DFT results

formula	space group	case	method	result
BaSc₂Se₄	#63	-	r2SCAN+rVV10	energy of formation -2.10 eV/atom
TlTiTe2	P-3m1	(01-13) surface	DFT-r2SCAN	work function 4.11 eV
CoRuPd	#166	-	DFT-r2SCAN	bulk modulus 231 GPa
Ba2Fe2As4O11	I4/mcm	-	r2SCAN+U	energy of formation -1.99 eV/atom
FeCoB₈ (110) surface	#115	-	DFT-r2SCAN	work function 4.94 eV
Rb2Cu2ZrTe4	C222	-	DFT-HSE06	calculated least direct gap 2.08 eV
Ba2Fe2O5	P21	-	r2SCAN+U	net moment 0.00 μB/atom
Pt2Sc2O7	Fd-3m	-	TASK	calculated excess of the least direct gap over the band gap in TASK 0.43 eV
BiRuS	P213	-	DFT-r2SCAN	energy of formation -0.17 eV/atom
Sr₄Sc₇HfZr₄AsS₂₃	#1	-	r2SCAN+rVV10	energy of formation -2.10 eV/atom
BaMgPt	P4/nmm	(001) surface	DFT-r2SCAN	work function 2.22 eV
hafnium dichloride (0001) surface	#194	-	r2SCAN+D4	ionization energy 3.84 eV